Simulation summary

According to DFT-PBEsol, Rb2K2AuICl2 (P2/m) has a conduction-band effective mass of 0.60 m₀.